DFT results

| crystal | symmetry | case | theory | work function [eV] |
|---|---|---|---|---|
| YPtP(11-20) surface | #187 | 10.2 Å thick film | LDA | 4.36 |
| TiTa2Mo(010) surface | #71 | 6.9 Å thick film | HSE06 | 4.85 |
| Zr3Ir(101) surface | #121 | 12.5 Å thick film | LDA | 3.43 |
| Nb3W4Mo4 | - | (100)-oriented slab, ca. 14 Å thick, in the ordered crystal's own setting, outermost W sites occupied by Al | HSE06 | 4.60 |